Simulation summary

ωB97M-V/SMD//B3LYP-D4 run on Si-O bond breaking by OH⁻(aq) in SiO2 modeled as a Si(OH)3-OSi(OH)3 cluster, 6 further explicit waters, etchant at 1 mol/L, associative path (remark: this method missed its lab check) finished: Δ‡G at 25 °C (greatest increase from the reactants or any preceding local minimum) = 58.3 kJ/mol, decadic logarithm of the Eyring–Polanyi rate per bond in s⁻¹ at 25 °C with etchant at 1 mol dm⁻³ = 2.6, log10 k_Eyring (second order, per bond, k in L mol⁻¹ s⁻¹, dilute limit, 25 °C) = 9.3
transition-state theory on r²SCAN+rVV10 run on a-TiO2 slab with 4.1 surface OH per nm², tetrakis(dimethylamido)titanium adsorbed on a full inhibitor layer of acetic acid (bound by AcOH + OH* → C2H3O2* + H2O; 4.1 per nm²), 1.46 nm² cell (remark: not checked against measurements; one patch of a glass that a learned potential made; with estimated vibrations) finished: base-10 logarithm of the Arrhenius A factor for non-dissociative desorption in s⁻¹ at 250 °C = 18.8
r²SCAN on r²SCAN+rVV10 geometries run on α-cristobalite SiO2(101) surface with 4.9 single silanol groups per nm², C atom (in a molecule with no bond to the surface; bonded to 2 H and 2 C) of intact adsorbed (3-aminopropyl)triethoxysilane, coverage 0.61 per nm² finished: Bader atomic charge q(C) in the electronic ground state = 0.02 e, C Bader charge (core-hole state, incl. hole charge) = -1.06 e, ΔN_Bader of the adsorbate (core-hole state minus ground state, overestimates charge transfer) = 0.06
LAK on r²SCAN geometries run on a-In–Ga–Zn–O with cation ratio In:Ga:Zn = 3:2:1, Zn atom (bonded to 5 O; 3.52 Å from the defect) at an O vacancy holding one H (charge -1; as H on metal; the missing O was bonded to 2 In and 2 Ga; nearest metals Ga at 2.0 Å, In at 2.1 Å, In at 2.2 Å, Ga at 2.2 Å and In at 3.5 Å) (remark: such values missed their lab check; a learned potential made the glass; metals trap two of the electrons, and in HSE06 such forms are almost never as stable as charge +1) finished: C_Q (e²qQ/h) of ⁶⁷Zn = -13.0 MHz
HSE run on ZnO, pair made of a tin-on-zinc substitution and a zinc vacancy (SnZn–VZn), charge +2, spin 1, about Cs symmetry, nucleus: Zn with 4 O at 1.94 to 2.02 Å, 2.02 Å from the atom with the most spin, mean of 2 alike finished: quadrupole coupling constant of ⁶⁷Zn = 18.7 MHz, nuclear quadrupole coupling asymmetry η = 0.10, spin density integrated over the atom's Voronoi cell = 0.007 electrons, integrated s spin density inside the atomic PAW sphere = -0.004 electrons, Np↑ − Np↓ in the atom's PAW sphere = -0.006 electrons, d-orbital spin population in the atom's PAW sphere = 0.017 electrons
HSE06-D3(BJ)//r²SCAN+rVV10 run on a-Si3N4 with 4.3 NH2/nm² and 4.3 NH/nm², reaction N-H* + HfCl4 → N-HfCl3* + HCl at a full inhibitor layer of hexafluoroacetylacetone (enol) (bound by Hhfac + NH2* → C5HO2F6* + NH3; 1.7 per nm²), less one molecule per cell,, 1.16 nm² cell (remark: not checked against measurements; an unconfirmed saddle; its edge-sharing tetrahedra may be unusually reactive; one patch of a glass that a learned potential made; the slab has a lower form) finished: transition-state level, with the zero of energy at the separated reactants = -0.77 eV, activation barrier from the adsorbed state = 1.30 eV, inhibitor-induced shift in transition-state energy (inhibited minus uninhibited surface, each at its best site) = 0.73 eV
DD-RSH-CAM run on tetragonal BaTiO3, chlorine-on-oxygen substitution (ClO), on the 1b site with 2 Ti neighbours at a mean 2.05 Å (remark: the perfect host is probably unstable at 0 K; this method missed its lab check on levels) finished: zero-phonon transition energy for hole capture by the q = 0 defect = 3.48 eV, relaxation energy E_rel (hole capture, initial charge 0) = 0.88 eV, mean phonon energy Eph for capture of a hole by the 0 charge state = 81 meV, Huang–Rhys factor (lower bound) for hole capture in the 0 charge state = 10.9, classical hole capture barrier (q = 0) = 1.90 eV, PL peak position for radiative hole capture by the 0 charge state = 2.59 eV
rev-vdW-DF2 run on Ru(cyclo[CCHCHCHCHCH])(chd) adsorbed on Ru(0001) precovered with 2.5 CN per nm², 1.59 nm² cell, chd: 1,3-cyclohexadiene finished: net atoms-in-molecules (AIM) charge of the adsorbate = 0.28 e, Δφ on adsorption = -1.38 eV, highest-frequency harmonic mode of the adsorbate = 3100 cm^-1